At the r2SCAN on r2SCAN+rVV10 geometries level, a surface Al atom (bonded to 3 N, and to O of the adsorbate; 1.8 Å below the adsorbate-free surface's top heavy atom) beside intact adsorbed H2O on AlN(0001) with 75% F coverage relative to the top-layer Al sites (coverage 1.00 per nm²) (remark: the slab has an unscreened polarization field; a bond of the surface opens) shows a ground-state Bader charge of Al of 2.42 e and a Bader atomic charge q(Al) in the core-hole final state, hole charge counted of 2.75 e.
At the r2SCAN on r2SCAN+rVV10 geometries level, an Al atom (bonded to 3 C, and to O of the surface) of intact adsorbed AlMe3 on α-quartz SiO₂(10-10) with 7.6 vicinal silanols per nm² (coverage 0.76 per nm²) shows a ground-state Bader charge of Al of 2.32 e, a Bader atomic charge q(Al) in the core-hole final state, hole charge counted of 2.43 e and a change in adsorbate Bader electron population from the ground state to the core-hole state (overestimates electron transfer) of 0.12.
According to r2SCAN on r2SCAN+rVV10 geometries, a surface Al atom (bonded to F, H and 4 O; 1.8 Å below the adsorbate-free surface's top heavy atom) beside intact adsorbed SiHMe3 on amorphous Al2O3 with 7.2 F per nm² (coverage 0.90 per nm²) (remark: one small patch, and a learned potential made the glass; the surface is metastable, as it has a lower form) has a ground-state Bader charge of Al of 2.51 e and a Bader atomic charge q(Al) in the core-hole final state, hole charge counted of 2.90 e.